Within LAK on r2SCAN geometries, an O atom (bonded to 1 In, 1 Ga and 1 Zn at 1.82 to 2.05 Å) in amorphous InGaZnO<sub>4</sub> (pristine structure from quench run 5) (remark: such values missed their lab check; a learned potential made the glass) is found to have a ¹⁷O quadrupolar coupling constant C_Q of 4.39 MHz.